## hydroxylated monoclinic ZrO2(-111) with 4.5 bridging OH/nm², reaction O-H* + MoO2Cl2 → O-MoO2Cl* + HCl (first ligand exchange), A = 1.33 nm² per surface cell
RPBE//r²SCAN+rVV10 results
remark: not checked against measurements
adsorption energy before reaction (negative if bound): -0.51 eV
reaction energy (from the separated reactants to the separated products): -0.74 eV
reaction energy (from the separated reactants to the adsorbed products, before desorption): -0.78 eV
desorption energy of the gaseous product: 0.05 eV

## a free-standing (11-20) film of 10 cation layers cut from wurtzite (P63mc) ZnO, with 1 NH3 taken up on each face per 29 Å² cell
r²SCAN on r²SCAN+rVV10 geometries results
remark: not checked against measurements
surface energy (mean of both faces, relative to the crystal and free NH3 at 0 K): 0.41 J/m2
energy relative to the bulk wurtzite (P63mc) phase and free NH3 at 0 K: 74.7 meV per cation
energy change from the bare film (per NH3 taken up, negative if favorable): -1.369 eV

## SiO2 film on the Si(111) substrate, O atom (bonded to 2 Si at 1.63 to 1.66 Å with an angle of 140°; 3.9 Å from the defect's centre; 0.8 Å into the amorphous SiO2 from the interface) at a Si dangling bond (backed by three Si, a centre of the Pb family) (charge 0; spin moment 1 μB; 0.9 Å into the Si from the interface) in a stack
PBEsol ΔSCF on HSE06 geometries results
remark: atoms' shifts narrowly missed their lab check; one small model of the interface; the mean of any spin-split line
core-level O 1s binding-energy shift (relative to the same atom without the defect): -0.03 eV

## wurtzite gallium mononitride, N–Al defect pair (N_i–Al_Ga), charge +2, spin 1/2, about C1 symmetry, nucleus: Ga with 4 N at 1.88 to 2.12 Å, 2.62 Å from the atom with the most spin
DD-PBE0 on HSE06 geometries results
remark: the isotropic part lacks core polarization
isotropic ⁶⁹Ga hyperfine coupling a: 39.2 MHz
axial ⁶⁹Ga hyperfine coupling b (A∥ = a + 2b): 12.8 MHz

## clean MgO(100), Cl atom (bonded to Si, and to Mg of the surface; Cl-Si 2.27 Å, Cl-surface Mg 2.55 Å; one of 2 alike) of intact adsorbed Si2Cl6, coverage = 0.71/nm2
r²SCAN+rVV10 results
remark: a bond of the surface opens
height above the adsorbate-free surface's top heavy atom: 2.6 Å

## hydroxylated α-Al2O3(0001) termination with 15.3 μ-OH/nm², O atom (in C12H27HfO3; bonded to C and Hf; accepting an H bond from O; O-C 1.42 Å, O-Hf 2.00 Å; one of 2 alike) of the adsorbed product of the step O-H* + Hf(OtBu)4 → O-Hf(OtBu)3* + tBuOH, coverage = 0.73/nm2
r²SCAN ΔSCF on r²SCAN+rVV10 geometries results
remark: not checked against measurements; the product may have lower forms
core-level O 1s binding-energy shift (relative to O bonded to C and Hf in gaseous Hf(OtBu)4): -1.48 eV
initial-state part of the O 1s shift (relative to O bonded to C and Hf in gaseous Hf(OtBu)4): -0.76 eV
final-state (screening) part of the O 1s shift (relative to O bonded to C and Hf in gaseous Hf(OtBu)4): -0.72 eV

## Ni(cyclo[C(CHCH3)CHCHCHCH])* dissociation on Al/Ni-terminated NiAl(110) (yielding Ni* + cyclo[C(CHCH3)CHCHCHCH]*)
optB88-vdW//rev-vdW-DF2 results
remark: this method puts whole depositions too far uphill
reaction energy (each species adsorbed separately): 1.11 eV

## non-crystalline InGaZnO4 formed by cooling at 3 kelvin per picosecond, O atom (bonded to 1 In, 1 Ga and 1 Zn; 3.04 Å from the defect) at an O vacancy holding one H (charge +1; as H on metal; the missing O was bonded to 1 In, 1 Ga and 2 Zn; nearest metals Ga at 1.9 Å, Zn at 2.1 Å, Zn at 2.5 Å, In at 2.6 Å and Ga at 3.5 Å)
HSE06 on r²SCAN geometries results
remark: such values missed their lab check; a learned potential made the glass
quadrupole coupling C_Q of ¹⁷O: 5.74 MHz